First-principles data

rutile SnO2 in P42/mnm, Os on Sn's site, charge +3, spin 1/2, about D2h symmetry, nucleus: Sn with 6 O at 2.03 to 2.23 Å, 3.8 Å from the atom with the most spin, mean of 4 alike by hybrid DFT (HSE06) (remark: the isotropic part lacks core polarization) -> isotropic component of the tin-119 hyperfine tensor -14.2 MHz, anisotropic part (A∥ − a)/2 of the ¹¹⁹Sn hyperfine interaction -3.50 MHz